Calculated properties

Li4Nb3Mn3Te2O16 (Cm, no. 8) (+2.4% uniaxial strain parallel to [010]) was studied in PET-OMat-S (machine-learned potential) (remark: not the ground state), where its strain energy per atom equals 3.027 meV atom⁻¹ and its uniaxial stress σ (positive in tension) equals 3.123 GPa.
Within PET-OMat-S (machine-learned potential), Ta2VC3 (Immm) (+1.5% biaxial strain in the (100) plane) is found to have a strain energy per atom of 8.607 meV atom⁻¹ and a mean in-plane normal stress in the tension-positive convention of 8.430 GPa.
Within rigid-ion Morse (force field), GeSi3O8 (Cmmm) (+3.38% shear strain between [010] and [001]) is found to have a strain energy per atom of 3.310 meV atom⁻¹ and a tangential stress of 3.687 GPa.
Within PET-OMat-S (machine-learned potential), B2 NiAl (-0.8% uniaxial strain parallel to [001]) is found to have a strain energy per atom of 0.202 meV atom⁻¹ and a uniaxial stress σ (positive in tension) of -0.750 GPa.